First-principles data

Compound; System; Method; Remark; Hf self-force constant along the softest principal axis [eV/Å²]; Intermediate principal on-site spring constant k_mid of hafnium [eV/Å²]; on-site force constant of Hf along the stiffest direction [eV/Å²]
diamond cubic Si; substitutional hafnium, charge q = 0, with off-site relaxation of Hf; GGA-PBEsol; from a small supercell, whose images affect the defect strongly; 5.4; 15.4; 15.4